| compound | space group | case | theory | remark | ionization potential [eV] |
|---|---|---|---|---|---|
| tetragonal stannous fluoride (001) surface | - | film 8.2 angstroms in thickness | LDA | - | 6.0 |
| Pt3SSe5 | Cm | sheet, 2 layers | optB86b-vdW | doubtful | 5.2 |
| silver iodide (110) surface | Fm3̄m | film 8.5 angstroms in thickness | GGA-PBEsol | - | 5.2 |
| TiPI | P3m1 | sheet, 2L | PBE+D3(BJ) | doubtful | 3.8 |